Q: What does HISS give for interstitial H near the interface of Al2SiO5 on GaN(0001) (2.5 Å into the amorphous Al2SiO5 from interface 1, the Ga face, (0001), of GaN against Al2SiO5, bonded to 1 O at charge +1, bonded to 1 Al + 1 Si at charge -1) (remark: one site in one model; one charge is only metastable; the same calculation in HSE06 missed its lab check)?
A: The E(+1/0) − E_V, with E_V of GaN is 5.70 eV.

Q: What does ωB97X-D3(BJ) give for the reactant-complex minimum on the gas-phase potential energy surface for the protolysis Al(C2H5)3 + CH3C(O)OH → Al(CH3C(O)O)(C2H5)2 + C2H6 (singlet)?
A: The scissile Al–C bond distance is 2.02 Å, the MBO of the Al–C bond that breaks in the reaction is 0.89, the scissile H–O bond distance is 0.99 Å, the MBO of the H–O bond that breaks in the reaction is 0.89, the Al-O bond distance (bond that forms during the reaction) is 1.97 Å and the Mayer bond order for the aluminum–oxygen bond established in the course of the reaction is 0.48.

Q: What does PBEsol give for Pt (Fm-3m) (in shear on (110) along [1-10], other stresses relaxed) (remark: not checked against measurements; sensitive to the electronic smearing; in r2SCAN an instability sets in before the peak)?
A: The γ_eng at τ_peak is 21 %.

Q: What does PBEsol on HSE06 geometries give for W incorporated on the Ga sublattice in InGaZnO4 (#10) (Ga and Zn ordered in rows, charge +1, spin 1, about Cs symmetry, nucleus: Ga with 5 O at 1.86 to 2.17 Å, 3.36 Å from the atom with the most spin, mean of 2 alike) (remark: the sign means little, as η is near 1)?
A: The ⁶⁹Ga nuclear quadrupole coupling eQV_zz/h is -14.4 MHz.

Task: estimate the collision-limit rate theory on r2SCAN-D4//ωB97X-D3(BJ) result for the ligand-exchange pathway from Ti(CH3)2F2 + Al(CH3)3 to Ti(CH3)3F + Al(CH3)2F in the gas phase (remark: not checked against measurements; no saddle was found, and the real rate may be far lower).
Answer: log10 of an upper limit on the rate constant (cm³ molecule⁻¹ s⁻¹) at 100 °C in the high-pressure limit -12.0, log10 of an upper limit on the rate constant (cm³ molecule⁻¹ s⁻¹) at 200 °C in the high-pressure limit -11.3, log10 of an upper limit on the rate constant (cm³ molecule⁻¹ s⁻¹) at 300 °C in the high-pressure limit -10.8 and log10 of an upper limit on the rate constant (cm³ molecule⁻¹ s⁻¹) at 400 °C in the high-pressure limit -10.5

Task: estimate the PBEsol ΔSCF on HSE06 geometries result for a Si atom (bonded to 3 Si at 2.35 to 2.49 Å; 2.1 Å from the defect's centre; 0.6 Å into the Si from the interface) at a Si vacancy (charge 0; 2.0 Å into the Si from the interface) in a stack of pseudomorphic Si0.5Ge0.5/Si(001) (remark: atoms' shifts narrowly missed their lab check; one small model of the interface; the frozen core made Si's shifts 12% too large in test molecules; includes this model's interface dipole).
Answer: E_B(Si 2p) − ⟨E_B⟩(Si 2p inside defect-free Si0.5Ge0.5) -0.22 eV, initial-state contribution to the Si 2p core-level shift relative to the mean line position inside defect-free Si0.5Ge0.5 0.26 eV and ΔE_B(Si 2p), final-state component, referred to the average line inside the Si0.5Ge0.5 in the defect-free structure -0.48 eV

Q: What does rev-vdW-DF2//r2SCAN+rVV10 give for the reaction N-H* + Ti(NMe2)4 → N-Ti(NMe2)3* + HNMe2 (first ligand exchange) on GaN(10-10), with one NH2 on each top Ga and one H on each top N (0.99 nm² cell) (remark: r2SCAN+rVV10 missed its lab check on barriers; includes a rearrangement after desorption)?
A: The overall energy barrier including desorption (largest rise from any state to a subsequent one) is 0.82 eV.

Task: estimate the r2SCAN ΔSCF result for a Ge–Mg defect pair (Ge(In)–Mg(In)) in bixbyite In2O3 (charge 0, on the In site with 6 O at 2.18 Å and the In site with 6 O at 2.13 to 2.23 Å, atom: Ge with 6 O at 1.91 to 2.00 Å, part of the defect) (remark: such values missed their lab check).
Answer: Ge 2p binding energy minus that of germanium substituting for indium in charge state +1 -0.46 eV, initial-state contribution to the Ge 2p core-level shift relative to substitutional Ge on the In site in charge state +1 -0.47 eV and Ge 2p XPS shift due to final-state effects (referenced to germanium substituting for indium in the +1 charge state) 0.01 eV